At the r2SCAN+rVV10 level, the (10$\bar{1}$1) surface of beryllium (Be) (space group P6$_3$/mmc, hexagonal) shows a surface energy per unit area of 2.12 J m-2. Experimentally, Be (hcp, P63/mmc) has a mean surface energy of 1 J/m².